Calculated properties

- antipolar orthorhombic (Pbca) HfO2 with Mg on 3.12% of the cation sites and compensating vacancies on 1.56% of the O sites, clamped to the polar phase's (111) plane at +3% biaxial strain, in its own lowest orientation, one quasi-random Hf31MgO63 cell: r2SCAN+rVV10 Q_Bader(Mg), mean 1.77 e, Q_Bader(Hf), mean 2.73 e, Q_Bader(O), mean -1.37 e